Calculations on BiZr₂P (P6₃/mmc, no. 194) with r²SCAN yield a DOS at EF with SOC of 0.25 per eV per atom.

With r²SCAN, we obtain for Cu₂Pd₆Mn (C2/m, no. 12) a relative change in magnetic moment per unit volumetric strain, (dM/M)/(dV/V) of 0.37 and a modulus of hydrostatic compression of 168 GPa.

Calculations on GaCrV₄ (C2/m, no. 12) with r²SCAN yield an elastic stiffness constant C11 of 191 GPa, an elastic stiffness constant C12 of 82.6 GPa, an elastic stiffness constant C13 of 72.9 GPa, an elastic stiffness constant C22 of 249 GPa, an elastic stiffness constant C23 of 56.2 GPa and an elastic stiffness constant C33 of 249 GPa.

With r2SCAN+rVV10, we obtain for C₁₆H₁₇NO₂S (P2₁, no. 4) a N 2p orbital occupancy per atom of 3.5, a N 2p-band center vs. VBM (occupied states) of -3.42 eV, a S 3p orbital occupancy per atom of 1.5 and a S 3p-band center vs. VBM (occupied states) of -6.85 eV.

With r²SCAN, we obtain for SnPt₃Sr₂ (R3̄m, no. 166) a real permittivity ε′ at 633 nm of -8.8 and an imaginary part of the dielectric function at 633 nm of 12.

Calculations on VRhCs₂S₄ (Fddd, no. 70) with r2SCAN+rVV10 yield a largest sphere-integrated spin magnetisation of 0.99 μ_B.

With r²SCAN, we obtain for Sc₂Cu₃CsS₅ (Cmcm, no. 63) a nearest-neighbour bond length d(Cu–S) of 2.24 Å, a nearest-neighbour bond length d(Sc–S) of 2.57 Å and a nearest-neighbour bond length d(Cs–S) of 3.32 Å.

Calculations on BaZn2P2 (Pnma) with HSE yield a theoretical electronic band gap of 0.94 eV.

With r²SCAN, we obtain for CaFeAuP (P4/nmm) a plasma frequency ωp of 2.79 eV, an rms Fermi velocity ⟨v_F²⟩^(1/2) of 3.78 ×10⁵ m/s, a ρ·λ of 27.9 ×10⁻¹⁶ Ω m², a lowest free-carrier plasma energy of 1.73 eV, an ωp,max of 3.19 eV and a ρλ product along the best axis of 22.6 ×10⁻¹⁶ Ω m².

Calculations on C₁₁H₁₀O₂ (P2₁, no. 4) with r2SCAN+rVV10 yield an energy above the hull (EAH) of 188 meV atom⁻¹, a cohesive energy of 5.12 eV atom⁻¹ and a density of 1.43 g/cm³.

Calculations on V₂(SO₄)₃ (vanadium(III) sulfate) (C2/c, no. 15) with r2SCAN+U yield a formation energy per atom of -1.80 eV atom⁻¹.

With r²SCAN, we obtain for Pd₄LaSr (F4̄3m, no. 216) a principal EFG component Vzz at the Sr site of 0.00 ×10²¹ V/m², a principal EFG component Vzz at the La site of 0.00 ×10²¹ V/m², a principal EFG component Vzz at the Pd site of -12.0 ×10²¹ V/m², an EFG asymmetry parameter η at the Pd site of 0.00, a Pd NQCC (absolute value) of 192 MHz and a frequency of the uppermost Pd NQR line of 57.5 MHz.

With r2SCAN+rVV10, we obtain for MgIn2Bi (P4/mmm) a DOS at EF with SOC of 0.37 per eV per atom.

With r²SCAN, we obtain for Y2TaB6 (P6/mmm) an average Bader charge of Y of 1.61 e, an average Bader charge of Ta of 1.39 e and an average Bader charge of B of -0.77 e.

With r²SCAN, we obtain for La₃Ga₅GeO₁₄ (lanthanum gallogermanate) (P321, no. 150) a band gap pressure coefficient of 38.1 meV/GPa, a theoretical volumetric deformation potential of the energy gap of -5.58 eV, a theoretical volume deformation potential of the minimum direct band gap of -5.27 eV and a modulus of hydrostatic compression of 146 GPa.

With r2SCAN+U, we obtain for BaWF6 (C2/m) a band gap pressure coefficient of -9.2 meV/GPa, a theoretical volumetric deformation potential of the energy gap of 0.37 eV, a theoretical volume deformation potential of the minimum direct band gap of 0.22 eV, a relative change in magnetic moment per unit volumetric strain, (dM/M)/(dV/V) of 0.02 and a modulus of hydrostatic compression of 39.9 GPa.

Calculations on Zr₄C₂SbSe (P6̄m2, no. 187) with r²SCAN yield an elastic stiffness constant C11 of 222 GPa, an elastic stiffness constant C12 of 121 GPa, an elastic stiffness constant C13 of 102 GPa, an elastic stiffness constant C33 of 268 GPa and an elastic stiffness constant C44 of 116 GPa.

With r2SCAN+U, we obtain for CuCr2PaO8 (I-4m2) a Néel point of 6.5 K, a mean-field transition temperature TMF of 8.3 K, a Weiss temperature of -3.4 K, a magnon bandwidth W of 2.9 meV, a spin-wave velocity vsw (maximum) of 1.1 km s⁻¹ and a minimum spin-wave velocity of 0.66 km s⁻¹.

Calculations on Y₈As₃Se₄ (C2/m, no. 12) with r2SCAN+rVV10 yield an Y 4d orbital occupancy per atom of 2.1, an As 4s orbital occupancy per atom of 1.5, a barycentre of the filled part of the As 4s band referenced to the Fermi energy of -11.40 eV, an As 4p orbital occupancy per atom of 3.9, a barycentre of the filled part of the As 4p band referenced to the Fermi energy of -3.27 eV and a Se 4p orbital occupancy per atom of 4.6.

With r2SCAN+rVV10, we obtain for UTl₂O₂F₄ (C2/m, no. 12) an O NQCC (absolute value) of 0.883 MHz, a frequency of the uppermost O NQR line of 0.262 MHz, a principal EFG component Vzz at the F site of 3.99 ×10²¹ V/m² and an EFG asymmetry parameter η at the F site of 0.96.

Calculations on Pt₂MnSr₂ (Immm, no. 71) with r²SCAN yield a magnitude of the spin contribution to the manganese magnetic moment in the presence of SOC of 4.11 μ_B.

Calculations on GaInZn₂La₂ (P3m1, no. 156) with r²SCAN yield a C_abs/V of a small sphere in water (400–700 nm) of 16 μm²/μm³ and a C_abs/V of a small sphere in water (700–1350 nm) of 3.4 μm²/μm³.

With r²SCAN, we obtain for SrPt5Si3 (Cmcm) a ρ × λ (worst axis) of 31.5 ×10⁻¹⁶ Ω m².

With r2SCAN+rVV10, we obtain for Cd₂AsBr (I4̄2d, no. 122) a mean atomic volume of 30.6 A^3/atom.

With r2SCAN+U, we obtain for CrZnF₅ (P2₁/c, no. 14) a Cr local moment of 2.38 μ_B.

Calculations on the 119Sn Mössbauer parameters of SnMg₅Br₁₂ (C2/m, no. 12) with r2SCAN+rVV10 yield an isomeric shift of Sn referred to CaSnO₃ or SnO₂ of 4.29 mm/s, a ΔEQ(Sn) of -0.16 mm/s, a principal EFG component Vzz at the Sn site of 1.93 ×10²¹ V/m² and an EFG asymmetry parameter η at the Sn site of 0.01.

With r2SCAN+U, we obtain for CoPb₂TeO₆ (P1̄, no. 2) an elastic shear modulus of 35.7 GPa, a Young modulus of 98.6 GPa, a Poisson's ratio of 0.38, a density of 8.95 g/cm³, a modulus of hydrostatic compression of 138 GPa and a universal anisotropy index (5G_V/GR + KV/KR − 6) of 2.7. Experimentally, CoPb2TeO6 (cubic, Fm-3m) has a density of 8.994 g/cm³ (single crystal, X-ray density from cell).

Calculations on Au₄PdMn (C2/m, no. 12) with r²SCAN (remark: elastically unstable) yield an elastic stiffness constant C46 of -0.6 GPa.

With r²SCAN, we obtain for Ga₃ScLa (Cmcm, no. 63) a real permittivity ε′ at 633 nm of 1.3 and an imaginary part of the dielectric function at 633 nm of 17.

With r²SCAN, we obtain for Dy₄Ba₃O₉ (R32, no. 155) a mean atoms-in-molecules (AIM) basin volume for Ba of 25.5 Å³, a mean atoms-in-molecules (AIM) basin volume for Dy of 13.8 Å³ and a mean atoms-in-molecules (AIM) basin volume for O of 15.6 Å³.

With HSE, we obtain for Tl2OsCl6 (I4/mmm) a theoretical Eg^dir of 1.58 eV.

Calculations on Co3Al3Si (R-3m) with r²SCAN yield a B0 of 173 GPa.